{"formula": "Zn solute at the Σ13 (320)/[001] symmetrical tilt grain boundary of fcc Cu", "case": "one solute atom per 0.69 nm²", "xc": "DFT-PBEsol", "remark": "the same calculation in r2SCAN missed its lab check", "segregation energy at the preferred site with respect to the substitutional position in bulk Cu (negative = exothermic) [eV]": -0.19}
{"formula": "a-SiO2 slab with 4.1 surface OH per nm²", "case": "reaction EtSH → SEt* + H* (by S-H scission, opening one of the surface's Si-O bonds; EtSH = ethanethiol), 1.45 nm² cell, gas at 10 Pa", "xc": "transition-state theory on optB88-vdW//r²SCAN+rVV10", "remark": "r2SCAN+rVV10 missed its lab check on sticking probabilities; a lower path may exist; one patch of a glass that a learned potential made; the product can fall back, so it assumes a further step that takes 1 s; the slab has a lower form; with estimated vibrations", "log10 of the net turnover frequency in s⁻¹ at 150 °C, neglecting competing reactions": -14.1, "log10 of the net turnover frequency in s⁻¹ at 250 °C, neglecting competing reactions": -14.0, "log10 of the net turnover frequency in s⁻¹ at 350 °C, neglecting competing reactions": -14.0, "log10 of the net turnover frequency in s⁻¹ at 450 °C, neglecting competing reactions": -13.9}
{"formula": "Si–N hydrolysis at Si(NH2)2-NH in cyclic Si(NH2)2NH(SiH2NH)2 (silicon nitride cluster model, aq, H3PO4-assisted)", "case": "3 further explicit waters, etchant at 1 mol/L, an alternative to the lowest path found, associative path", "xc": "LC-ωPBE-D3(BJ)/SMD//B3LYP-D4", "remark": "this method missed its lab check; ωB97M-V's Si-N barriers are far below those from measured etch rates", "Gibbs free energy barrier at 25 °C (largest rise from the reactants or any preceding minimum) [kJ/mol]": 70.2}
{"formula": "uncovered (0001) face of ruthenium", "case": "C atom (bonded to H, 2 C and Hf; one of 5 alike) of intact adsorbed HfCp(NMe2)3, coverage 0.99 per nm²", "xc": "r²SCAN ΔSCF on r²SCAN+rVV10 geometries", "remark": "not checked against measurements", "initial-state part of the C 1s shift (relative to C bonded to H, 2 C and Hf in gaseous HfCp(NMe2)3, after adding the adsorbate-free surface's work function) [eV]": 1.95}
{"formula": "c-diindium trioxide", "case": "Fe interstitial defect, in the lowest form on its migration path", "xc": "DFT-HSE06", "remark": "not checked against measurements", "charge-state +3 relaxation volume, Fermi level pinned to the valence band edge [Å^3]": 11.5, "relaxation volume ΔV_rel of the +3 charge state, Fermi energy at the conduction band edge [Å^3]": 29.3}
{"formula": "P21/c-phase ZrO2 with an uncompensated oxygen-vacancy concentration of 1.56% of oxygen sites", "case": "clamped to the polar phase's (001) plane at 0% biaxial strain, in its own lowest orientation, Zr32O63 cell", "xc": "DFT (LDA)", "remark": "not checked against measurements", "mean static relative permittivity at constant strain": 19.6, "clamped out-of-plane static dielectric constant with the long axis normal to the film and the 2-fold axis in-plane": 16.0, "average high-frequency dielectric constant ε_∞": 5.57, "smallest eigenvalue of the static ε_r tensor at zero strain change": 15.8, "intermediate principal static dielectric constant at constant strain": 20.8, "highest principal static relative permittivity at constant strain": 22.2}
{"formula": "amorphous InGaZnO4 with an areal OH density of 6.9 groups/nm²", "case": "reaction O-H* + O-WF5* → (O)2WF4* + HF (later ligand exchange; following O-H* + WF6 → O-WF5* + HF; the grafted W is bonded to one O and one OH of the surface), 1.16 nm² cell", "xc": "rev-vdW-DF2//r²SCAN+rVV10", "remark": "r2SCAN+rVV10 missed its lab check on barriers; one patch of a glass that a learned potential made", "reaction barrier [eV]": 0.81, "reverse reaction barrier relative to the adsorbed product state [eV]": 0.81}
{"formula": "elementary step SiF2I* + * → SiFI* + F* on CoSi2(111) with Si termination", "xc": "rev-vdW-DF2", "TS F···Si distance (bond cleavage) [Å]": 2.32, "rigid-slab imaginary frequency at the first-order saddle point, given as a positive number [cm⁻¹]": 123, "net atomic Bader charges summed over the adsorbate in the transition state [e]": -0.57, "ZPE correction to the forward barrier [eV]": -0.03}
{"formula": "Si (elemental silicon)", "case": "Cu on a lattice site, charge +1, spin 1, about C3v symmetry, nucleus: Si with 3 Si at 2.35 to 2.36 Å and 1 Cu at 2.42 Å, 2.42 Å from the atom with the most spin", "xc": "r²SCAN on HSE06 geometries", "remark": "the ground state is unsure", "site spin magnetisation (Voronoi-cell integration) [electrons]": 0.049}
{"formula": "gas-phase dissociative electron attachment e⁻ + GaMe2(hfac) → GaMe(hfac)⁻ + CH3", "case": "hfac: hexafluoroacetylacetonato", "xc": "ωB97M-V//ωB97X-D3(BJ)", "remark": "not checked against measurements; a ground state's spin is unsure", "thermochemical onset at 0 K [eV]": 1.41}
{"formula": "Sb–Bi pair (neutral atoms, isolated)", "case": "lowest electronic state found, classical scattering by the repulsive part of the potential, by centre-of-mass energy", "xc": "scalar-relativistic MP2", "remark": "not checked against measurements", "momentum-transfer cross section at 100 eV [Å²]": 6.08, "momentum-transfer cross section at 300 eV [Å²]": 4.03}
{"formula": "O-precovered Mo(110) (8.0 O per nm²) with adsorbed Mo(C6H6)(CO)", "case": "1.12 nm² cell", "xc": "rev-vdW-DF2", "remark": "this method missed its lab check on clean surfaces; the layer rearranges into a higher form than its reference, and a lower one may exist; close to its periodic image, so may depend on the cell's size; it binds differently on the clean surface", "shift in adsorption energy vs. the clean surface (positive if weaker) [eV]": 1.40}